crystal; space group; functional; result
VFeRh4Zn2; P4/mmm; r2SCAN; "unscreened free-carrier plasma energy ħω_p 2.03 eV; lowest of the three principal unscreened plasma energies 1.86 eV; solar absorptivity of the opaque material 39 %; light transmittance τ_v of a 10 nm layer 11 %; width of the photon-energy range with hyperbolic dispersion 0.00 eV; ⟨ε_2^inter⟩ (800–2500 nm) 39"
IrRuGe2; Pmc2_1, No. 26; r2SCAN; "unscreened free-carrier plasma energy ħω_p 2.88 eV; lowest of the three principal unscreened plasma energies 2.45 eV; lowest plasmon energy ħω_pl 21.43 eV; solar absorptivity of the opaque material 53 %; light transmittance τ_v of a 10 nm layer 25 %; width of the photon-energy range with hyperbolic dispersion 0.00 eV"